Calculated properties

CuBiSeO in P4/nmm, no. 129, +0.8% uniaxial deformation along [100] / PBE / c lattice constant 9.048 Å / calculated density 8.598 g/cm3 / mean nearest-neighbour (NN) spacing 2.434 Å / minimum first-shell distance around Se 2.522 Å / largest Se–ligand distance in the first coordination shell 2.529 Å; vs experiment: unstrained CuBiSeO (P4/nmm): a = 3.921, c = 8.913 Å (298 K), density = 8.9 g/cm³ (298 K, theoretical density from unit cell)
K10N3Cl in P-6m2, no. 187 / PBEsol / c lattice constant 5.392 Å / calculated density 1.564 g/cm3 / mean nearest-neighbour (NN) spacing 2.871 Å
TiVO3 in R3c, -1% biaxial strain in the (10-10) plane / r2SCAN / c lattice constant 13.90 Å / calculated density 4.793 g/cm3 / mean nearest-neighbour (NN) spacing 1.946 Å / minimum first-shell distance around O 1.924 Å / largest O–ligand distance in the first coordination shell 2.105 Å / out-of-plane strain normal to (10-10) 1.028 %
Ge13Si in R3m, -3% biaxial strain in the (10-10) plane / r2SCAN / c lattice constant 66.47 Å / calculated density 5.346 g/cm3 / mean nearest-neighbour (NN) spacing 2.394 Å / minimum first-shell distance around Si 2.352 Å / largest Si–ligand distance in the first coordination shell 2.425 Å / out-of-plane strain normal to (10-10) 1.455 %
ordered Mg0.5Hg0.25Zn0.25O in P4/mmm, no. 123, (100)-plane biaxial strain: +1.5% / r2SCAN / c lattice constant 4.533 Å / calculated density 6.932 g/cm3 / mean nearest-neighbour (NN) spacing 2.200 Å / minimum first-shell distance around Mg 2.200 Å / largest Mg–ligand distance in the first coordination shell 2.274 Å / out-of-plane strain normal to (100) -1.810 %
In4AlP5 in R3m, +1.2% biaxial strain in the (10-10) plane / PBE / c lattice constant 51.45 Å / calculated density 4.152 g/cm3 / mean nearest-neighbour (NN) spacing 2.521 Å / minimum first-shell distance around P 2.391 Å / largest P–ligand distance in the first coordination shell 2.613 Å / out-of-plane strain normal to (10-10) -0.819 %
PtAuHg2Ge2 in R-3m / PBE (remark: doubtful) / c lattice constant 24.48 Å
Co2FeMn in P4mm, no. 99, +1% uniaxial deformation along [100] / PBEsol (remark: doubtful) / c lattice constant 6.931 Å / calculated density 9.190 g/cm3 / mean nearest-neighbour (NN) spacing 2.432 Å / minimum first-shell distance around Co 2.432 Å / largest Co–ligand distance in the first coordination shell 2.468 Å / mean lateral strain ε_lat -0.089 %
ordered Hf0.75Zr0.25O2 in P-42m, no. 111, -3% uniaxial deformation along [001] / r2SCAN / c lattice constant 5.053 Å
RbKMnF4 in I4mm, -1.5% biaxial strain in the (100) plane / PBE / c lattice constant 13.51 Å / calculated density 3.431 g/cm3 / mean nearest-neighbour (NN) spacing 2.280 Å / minimum first-shell distance around F 2.100 Å / largest F–ligand distance in the first coordination shell 2.168 Å / out-of-plane strain normal to (100) 1.099 %
PtSbTe3 in R-3m, no. 166 / rev-vdW-DF2 (remark: doubtful) / c lattice constant 57.32 Å
ordered Cd0.5Zn0.5SnO3 in R3, no. 146, (10-10)-plane biaxial strain: +1.5% / LDA / c lattice constant 14.43 Å / calculated density 7.056 g/cm3 / mean nearest-neighbour (NN) spacing 2.050 Å / minimum first-shell distance around O 2.025 Å / largest O–ligand distance in the first coordination shell 2.325 Å / out-of-plane strain normal to (10-10) -1.323 %